Task: estimate the transition-state theory on r2SCAN+rVV10 result for GeH4 adsorbed on dehydrated amorphous SiO2 with 1.4 free OH groups per nm² and strained, exposed Si atoms (surface cell area 1.45 nm², p = 10 Pa) (remark: not checked against measurements; one patch of a glass that a learned potential made; the slab has a lower form).
Answer: log10 θeq of the intact molecule at 250 °C, neglecting reactions -7.7